DFT results

Si: the Si(001) surface with 4 Cl and 2 Si added, structure 624bbf by PBEsol → energy change from the start -0.78 eV
SiO2: α-quartz with 2 O added, structure b89a30 by PBEsol → energy change from the start -3.15 eV
defect configuration 242953 of polar orthorhombic HfO2 in charge state +2, formed by introducing 2 oxygen, 1 zirconium and 2 hydrogen atoms and removing 1 hafnium by PBEsol → energy change from the start -0.75 eV
MoSe2: monolayer MoSe2 with 3 H added and 2 Se removed, structure 70954f by PBEsol → energy change from the start -3.43 eV
SiC: 4H-SiC with 2 C added, structure 1369d9 by PBEsol → energy change from the start -4.53 eV
Cu: the Cu(100) surface with 1 O and 1 H added, structure 8060dd by PBEsol → energy change from the start -0.34 eV
GaN: GaN with 1 F, 1 O and 2 H added, and 1 Ga and 1 N removed, in charge state −1, structure 80e9b8 by r2SCAN → energy change from the start -7.21 eV
MoS2: monolayer MoS2 with 2 O and 2 H added, and 2 S removed, structure 6eaf90 by PBEsol → energy change from the start -3.17 eV
ZrO2: monoclinic ZrO2 with 1 C added and 3 O removed, in charge state −1, structure d00ffd by PBEsol → energy change from the start 0.09 eV
InSe: monolayer InSe with 1 F and 2 O added, structure 3ff5ff by PBEsol → energy change from the start -3.75 eV
Al2O3: the α-Al2O3(0001) surface with 1 F, 1 O and 1 H added, structure 36c0da by r2SCAN → energy change from the start 0.13 eV
TiN: the TiN(001) surface with 1 Cl and 2 O added, and 1 N removed, structure d2a8b9 by PBEsol → energy change from the start -6.16 eV